- monoclinic ordered Ga0.25Al0.75N (#8), -1.5% biaxial strain in the (001) plane, other dimensions held: DFT (PBE) mean electron effective mass 0.29 electron masses
- orthorhombic InGaAlAs3 (#25): SCAN mean electron effective mass 0.06 electron masses
- wurtzite AlN (P63mc): DFT (PBEsol) mean electron effective mass 0.29 electron masses
- tetragonal LiFeF4 (#141): DFT (PBE) (remark: not the ground state) mean electron effective mass 4.99 electron masses
- monoclinic Ga5AlN6 (#8), +2.4% biaxial strain in the (010) plane: DFT (PBEsol) mean electron effective mass 0.17 electron masses
- trigonal YAlN2 (#156): DFT (PBE) mean electron effective mass 0.25 electron masses
- rhombohedral SnSi6C7 (#160), +1% biaxial strain in the (0001) plane: GFN1-xTB (tight binding) mean electron effective mass 0.73 electron masses
- Ga2AlN3 (P63mc): PW91 mean electron effective mass 0.22 electron masses
- orthorhombic Cs2PbSnI6 (#26), +1.5% biaxial strain in the (001) plane: DFT (PBE) mean electron effective mass 0.52 electron masses
- CaMgCl4 (P4/mmm): DFT (PBEsol) mean electron effective mass 0.42 electron masses
- orthorhombic TiSiO4 (#65), -1% biaxial strain in the (001) plane: DFT-LDA mean electron effective mass 0.83 electron masses
- monoclinic Ge2Bi2SeTe4 (#8): DFT (r2SCAN) (remark: doubtful) mean electron effective mass 0.37 electron masses
- monoclinic ordered Hf0.25Zr0.75O2 (#12): DFT (PBE) mean electron effective mass 0.86 electron masses
- trigonal TiSn2S6 (#164), +1.2% biaxial strain in the (0001) plane: DFT-LDA (remark: doubtful: the gap is so narrow that the bands may be inverted) mean electron effective mass 0.98 electron masses
- monoclinic ordered Al0.75In0.25N (#8), +1.5% uniaxial strain along [010], other dimensions held: DFT (r2SCAN) mean electron effective mass 0.25 electron masses
- rhombohedral ordered Na0.5Li0.5NbO3 (#146), -0.8% uniaxial strain along [0001]: DFT (r2SCAN) mean electron effective mass 1.37 electron masses